First-principles data

| Crystal | Space group | System | Functional | Remark | Result |
|---|---|---|---|---|---|
| Lu2Mn3Fe | R-3m | - | SevenNet-0 (machine-learned potential) | - | E_form -0.1 eV atom⁻¹ |
| TiNbRu4Al2 | Pmm2 | - | PBEsol | - | min. optical phonon freq. at Γ (imag. as negative) 124.0 cm⁻¹ |
| alpha-NaFeO2-type SrHfN₂ | - | ε_biax = +1% in the (0001) plane | LDA | - | V/N 14 Å^3/atom |
| Ca₂ZnO₃ | C2/m | - | optB88-vdW | - | theoretical VBM–CBM gap 3.1 eV |
| Hf₂GaN | R3m | under 10 GPa | r²SCAN | - | phonon resistivity ρ_ph perpendicular to c at T = 300 K 17.14 μΩ·cm; c-axis electron-phonon resistivity at 300 K 32.34 μΩ·cm; dimensionless electron–phonon coupling λ_el-ph 0.354; electron mean free path at 300 K 8.000 nm |
| Mg2ZrIn | P4/mmm | - | r²SCAN | doubtful | avg. Fermi velocity v_F 4.517 10⁵ m/s |
| YScC | P2/m | +0.8% uniaxial strain along [010] | PET-OMat-S (machine-learned potential) | - | min. optical phonon freq. at Γ (imag. as negative) 124.2 cm⁻¹ |
| Y₆C₃Se₂S | C2/m | - | LDA | - | near-Fermi-level density of states (DOS, window half-width ≈ 0.4 eV) 0.149 states/eV per atom |
| TaRuPtPd | Pmmm | - | HSE06 | doubtful: differences from other cells or methods may come from unequal k-meshes, smearings or other settings | min. optical phonon freq. at Γ (imag. as negative) 94.21 cm⁻¹ |
| Cs₃TaO₂S₂ | Imm2 | - | PET-OMat-S (machine-learned potential) | - | B_0 11 GPa |
| FePd₂Cu | P4/mmm | uniaxial [001] strain of +1.5% | r²SCAN | - | net spin moment 0.9 μB/atom |
| Sc₂Tl₂SSe₃ | P3m1 | - | vdW-DF | doubtful: it includes the strain energy of another functional's geometry | E_form -1.4 eV atom⁻¹ |
| AlB₃SbAs₃ | Cm | - | r²SCAN | - | conduction-band effective mass 0.34 m_0 |
| GdYBi | I4/mmm | - | PBEsol | - | near-Fermi-level density of states (DOS, window half-width ≈ 0.4 eV) 1.145 states/eV per atom; DOS spin polarization near E_F -20.79 %; Γ-point frequency of the computational cell's topmost phonon branch 143.1 cm⁻¹; highest spin moment of any atom 7.409 Bohr magnetons |
| ScZrTi₂Bi₂ | I4mm | - | HSE06 | - | near-Fermi-level density of states (DOS, window half-width ≈ 0.2 eV) 0.549 states/eV per atom; Voigt–Reuss–Hill shear modulus 53.98 GPa; E_VRH 137.8 GPa; C11 147.7 GPa; C12 78.06 GPa; C13 76.47 GPa |
| Cu6Ge2S | P-62m | on the lattice of Pd6Ge2S | MS-PBEl | - | theoretical VBM–CBM gap 0.0 eV |
| Hg2Zn5S5Te2 | R3m | - | r2SCANh+SOC | - | V/N 24 Å^3/atom |
| orthorhombic MgSiN2 | Pna21 | -0.8% biaxial strain in the (001) plane | PBEsol | - | V/N 11 Å^3/atom |
| Sc2GaN3 | Pmmm | - | PBEsol | - | B_0 211 GPa |
| Al2BP2As | I-4m2 | +2% uniaxial strain along [100], other dimensions held | r²SCAN | - | theoretical smallest direct gap 0.989 eV |
| ScTlTe₃ | Cmc2₁ | - | r2SCAN+rVV10 | - | near-Fermi-level density of states (DOS, window half-width ≈ 0.2 eV) 0.068 states/eV per atom |
| InAl₂BSb₄ | P3m1 | - | optB88-vdW | doubtful: it includes the strain energy of another functional's geometry | E_form 0.1 eV atom⁻¹ |
| HfInZn | P4/nmm | - | OFR2 | - | V/N 20 Å^3/atom |
| L12-ordered Cu₃Ag | - | - | PBEsol | - | near-Fermi-level density of states (DOS, window half-width ≈ 0.2 eV) 0.308 states/eV per atom; Voigt–Reuss–Hill shear modulus 51.23 GPa; E_VRH 138.1 GPa; C11 188.4 GPa; C12 133.6 GPa; C44 77.77 GPa |
| AgSeO₃ | P2₁/m | - | PBEsol | - | V/N 12 Å^3/atom |
| ScCd₂BiO₆ | R3 | keeping the ScZn₂BiO₆ lattice | PBEsol | - | min. optical phonon freq. at Γ (imag. as negative) 95.91 cm⁻¹; average high-frequency dielectric constant 5.306; directionally averaged long-wavelength refractive index 2.304; birefringence (n_e − n_o) -0.038 |
| PtPdAgSi | P4mm | - | r²SCAN | - | basal-plane resistivity scaling figure of merit (ρ_0λ) 11.72 10⁻¹⁶ Ω m²; ρ × λ parallel to the c axis 14.62 10⁻¹⁶ Ω m² |
| TiRuNiAl | F4̄3m | - | r²SCAN | - | a 5.959 angstrom; ρ 7.364 g/cm3; mean nearest-neighbour (NN) spacing 2.580 angstrom |
| BeCdO₂ | Pmn2₁ | - | PBEsol | - | theoretical smallest direct gap 1.274 eV |
| Sc3GaAlN5 | I4mm | on the lattice of Sc3InAlN5 | PBEsol | - | min. optical phonon freq. at Γ (imag. as negative) -83.36 cm⁻¹ |
| boron nitride (BN) | F4̄3m | - | vdW-DF-cx | doubtful: it includes the strain energy of another functional's geometry | energy per atom referenced to the P63/mmc structure -43.31 meV atom⁻¹ |
| NbAu₄ | I4/m | - | WC | - | near-Fermi-level density of states (DOS, window half-width ≈ 0.2 eV) 0.921 states/eV per atom |